Simulation summary

Task: estimate the HSE06 hybrid DFT result for Si on Hf's site next to Zr on Hf's site in HfO2 (Pca21) (charge -1, spin 1/2, about C1 symmetry) (remark: the electron may be partly the host's own).
Answer: total hafnium spin population 0.05 electrons, total oxygen spin population 0.35 electrons, total silicon spin population 0.60 electrons and total zirconium spin population 0.01 electrons